Formula  Symmetry  Functional  Remark  Total magnetic moment per atom [Bohr magnetons per atom]
Er3O4Br  Cmcm  DFT (PBE)  4f moments left out  0.00
BaSc2OF6  Cmcm  r2SCAN meta-GGA  -  0.00
KGdRu4Ge4  P4/mmm  DFT (PBE)  -  0.00
MnOsSi  Pnma  r2SCAN meta-GGA  -  0.00
TlBS3  P21/c  r2SCAN meta-GGA  -  0.00
LiMnO2  Imma  r²SCAN+U  -  0.04
UAu2  P6/mmm  r2SCAN meta-GGA  -  0.00
Y2Mn2GaGe3  I-4m2  r2SCAN meta-GGA  -  0.00
VPO4  I-4  r²SCAN+U  -  0.33
Li2FeCrS4  P2/m  r2SCAN meta-GGA  -  0.00
LaBiCu2S4  Pc  DFT (PBE)  -  0.00
Eu2VO4  I4/mmm  r2SCAN meta-GGA  -  2.14